CdZn$_{5}$S$_{4}$Se$_{2}$ in Cm, no. 8 by MACE-MPA-0+D3(BJ) (machine-learned potential) => bulk modulus B$_{0}$ 70 GPa
(001) tetragonal MgCuO2 surface in I41/amd, No. 141, 6.8 Å slab by SevenNet-0 (machine-learned potential) => specific surface energy 0.3 J m-2
CdMnTi$_{2}$O$_{6}$ in Pc, no. 7 by LDA (remark: not the ground state) => theoretical largest E$_{g}$ near the Fermi energy 0.921 eV, theoretical HOMO-LUMO gap 0.921 eV
Ge2AsP in Cm, sheet, 1 layer by LDA (remark: doubtful) => VBM depth below vacuum 5.5 eV
MgCuO3 in R-3, (0001) surface, 4.6 Å film by PET-OMat-S (machine-learned potential) => specific surface energy 1.0 J m-2
C, substitutional Si in a sheet, with 1.85% silicon by PBE => separation of the outermost nuclei along the surface normal 1.494 Å, ⟨d$_{NN}$⟩ (dopant site, 3-fold coordination) 1.775 Å, relative variation of the area per atom 0.574 %
WSSe in Cm, no. 8, two-dimensional crystal, 2L by PBE+D3(BJ) (remark: doubtful) => electron effective mass m* 0.72 mₑ
ordered PtGe$_{0.5}$Si$_{0.5}$ in Pmn2$_{1}$, no. 31 by PBEsol => formation energy -0.6 eV per atom